Calculated properties

1. B-Ta2O5 (space group C2/c), Ir on Ta's site: hybrid DFT (HSE06) dNN(Ir–O) at q = -2 1.95 Å, Ir off-site displacement, q = -2 0.20 Å
2. ferroelectric orthorhombic zirconium oxide, Ir substitutional on Zr (Ir_Zr): DD-RSH-CAM dNN(Ir–O) at q = 0 1.96 Å, Ir off-site displacement, q = 0 0.30 Å, dNN(Ir–O) at q = -1 2.03 Å, Ir off-site displacement, q = -1 0.38 Å, dNN(Ir–O) at q = -3 1.99 Å, Ir off-site displacement, q = -3 1.04 Å
3. HfO2 (space group Pca21), Ir on Hf's site: DD-RSH-CAM dNN(Ir–O) at q = +3 1.87 Å, Ir off-site displacement, q = +3 0.14 Å, dNN(Ir–O) at q = +2 1.82 Å, Ir off-site displacement, q = +2 0.33 Å, dNN(Ir–O) at q = +1 1.84 Å, Ir off-site displacement, q = +1 0.31 Å
4. rutile stannic oxide, Ir substitutional on Sn (Ir_Sn): hybrid DFT (HSE06) dNN(Ir–O) at q = +2 1.88 Å, Ir off-site displacement, q = +2 0.01 Å, dNN(Ir–O) at q = +1 1.94 Å, Ir off-site displacement, q = +1 0.01 Å, dNN(Ir–O) at q = 0 1.98 Å, Ir off-site displacement, q = 0 0.01 Å